At the r2SCAN+rVV10 level, P21/c ZrO2 co-doped with 6.25% La and 3.12% Ti on the cation sublattice, charge-compensated by vacancies on 1.56% of O sites (fully relaxed, single Zr29La2TiO63 SQS) shows a lattice parameter β of the monoclinic cell of 98.6 degrees and a crystal volume per cation-sublattice site of 35.60 Å3. At the r2SCAN+rVV10 level, P21/c Hf0.5Zr0.5O2 co-doped with 12.5% Gd and 6.25% Ce on the cation sublattice, charge-compensated by vacancies on 3.12% of O sites (fully relaxed, single Hf13Zr13Gd4Ce2O62 SQS) shows a lattice parameter β of the monoclinic cell of 98.6 degrees and a crystal volume per cation-sublattice site of 36.06 Å3. According to r2SCAN+rVV10, yttrium and tantalum co-doped ZrO2, monoclinic P21/c polymorph, 6.25% and 6.25% of cation sites respectively (in-plane lattice fixed to the polar phase's (001) plane at 0% biaxial strain, most stable orientation of this phase, one Zr28Y2Ta2O64 special quasirandom structure) has a lattice parameter β of the monoclinic cell of 98.5 degrees, a crystal volume per cation-sublattice site of 34.87 Å3 and a mean in-plane stress (tensile positive) of -0.8 GPa. At the r2SCAN+rVV10 level, monoclinic (P21/c) ZrO2 with Y on 12.5% of the cation sites and compensating vacancies on 3.12% of the O sites, with the dopants clustered on neighbouring sites (Zr28Y4O62 supercell, zero stress) shows a lattice parameter β of the monoclinic cell of 98.9 degrees and a crystal volume per cation-sublattice site of 35.83 Å3. At the r2SCAN+rVV10 level, vacancy-compensated Ba-doped Hf0.5Zr0.5O2 (monoclinic, P21/c) with 6.25% Ba on cation sites and 3.12% vacancies on O sites (in-plane lattice fixed to the polar phase's (001) plane at -2% biaxial strain, most stable orientation of this phase, one Hf15Zr15Ba2O62 special quasirandom structure) shows a lattice parameter β of the monoclinic cell of 97.2 degrees, a crystal volume per cation-sublattice site of 34.05 Å3 and a mean in-plane stress (tensile positive) of -8.3 GPa. At the r2SCAN+rVV10 level, P21/c ZrO2 co-doped with 3.12% La and 3.12% Y on the cation sublattice, charge-compensated by vacancies on 1.56% of O sites (fully relaxed, single Zr30LaYO63 SQS) shows a lattice parameter β of the monoclinic cell of 98.9 degrees and a crystal volume per cation-sublattice site of 35.46 Å3. According to r2SCAN+rVV10, vacancy-compensated Lu-doped Hf0.5Zr0.5O2 (monoclinic, P21/c) with 6.25% Lu on cation sites and 1.56% vacancies on O sites (in-plane lattice fixed to the polar phase's (001) plane at -2% biaxial strain, most stable orientation of this phase, one Hf15Zr15Lu2O63 special quasirandom structure) has a lattice parameter β of the monoclinic cell of 97.8 degrees, a crystal volume per cation-sublattice site of 33.88 Å3 and a mean in-plane stress (tensile positive) of -9.5 GPa. According to r2SCAN+rVV10, N-substituted m-phase Hf0.5Zr0.5O2 (P21/c) with an anion-site N fraction of 6.25% and a compensating O-vacancy fraction of 3.12% (fully relaxed, single Hf16Zr16O58N4 SQS) has a lattice parameter β of the monoclinic cell of 99.6 degrees and a crystal volume per cation-sublattice site of 34.89 Å3. According to r2SCAN+rVV10, monoclinic (P21/c) Hf0.5Zr0.5O2 with Y on 12.5% of the cation sites, Ge on 6.25% of the cation sites and compensating vacancies on 3.12% of the O sites (stress-free, one quasi-random Hf13Zr13Y4Ge2O62 cell) has a lattice parameter β of the monoclinic cell of 99.0 degrees and a crystal volume per cation-sublattice site of 34.95 Å3. According to r2SCAN+rVV10, P21/c HfO2 co-doped with 3.12% La and 3.12% Al on the cation sublattice, charge-compensated by vacancies on 1.56% of O sites (fully relaxed, single Hf30LaAlO63 SQS) has a lattice parameter β of the monoclinic cell of 98.8 degrees and a crystal volume per cation-sublattice site of 34.36 Å3. At the r2SCAN+rVV10 level, monoclinic (P21/c) HfO2 with Ti on 6.25% of the cation sites (clamped to the polar phase's (001) plane at -3% biaxial strain, in its own lowest orientation, one quasi-random Hf30Ti2O64 cell) shows a lattice parameter β of the monoclinic cell of 97.7 degrees, a crystal volume per cation-sublattice site of 32.63 Å3 and a mean in-plane stress (tensile positive) of -14.6 GPa. According to r2SCAN+rVV10, monoclinic HfO2 (P21/c) in which yttrium takes 12.5% of the metal sites by successively filling neighboring metal planes normal to the polar phase's c axis and is compensated by vacancies at 3.12% of the oxygen positions (Hf28Y4O62 supercell, zero stress) has a lattice parameter β of the monoclinic cell of 98.2 degrees and a crystal volume per cation-sublattice site of 34.79 Å3. At the r2SCAN+rVV10 level, P21/c HfO2 with 6.25% of the cations replaced by C (fully relaxed, single Hf30C2O64 SQS) shows a lattice parameter β of the monoclinic cell of 99.4 degrees and a crystal volume per cation-sublattice site of 34.36 Å3. According to r2SCAN+rVV10, vacancy-compensated Lu-doped Hf0.5Zr0.5O2 (monoclinic, P21/c) with 12.5% Lu on cation sites and 3.12% vacancies on O sites (fully relaxed, single Hf14Zr14Lu4O62 SQS) has a lattice parameter β of the monoclinic cell of 99.3 degrees and a crystal volume per cation-sublattice site of 35.24 Å3. According to r2SCAN+rVV10, vacancy-compensated Ca-doped HfO2 (monoclinic, P21/c) with 3.12% Ca on cation sites and 1.56% vacancies on O sites (in-plane lattice fixed to the polar phase's (001) plane at +1% biaxial strain, most stable orientation of this phase, one Hf31CaO63 special quasirandom structure) has a lattice parameter β of the monoclinic cell of 99.0 degrees, a crystal volume per cation-sublattice site of 34.57 Å3 and a mean in-plane stress (tensile positive) of 3.3 GPa. At the r2SCAN+rVV10 level, the monoclinic P21/c phase of HfO2 with 3.12% of the O atoms removed for charge compensation and 6.25% of the cations replaced by Sr, layer by layer, in adjacent cation planes normal to the b axis of the ferroelectric phase (Hf30Sr2O62 supercell, zero stress) shows a lattice parameter β of the monoclinic cell of 98.6 degrees and a crystal volume per cation-sublattice site of 34.81 Å3.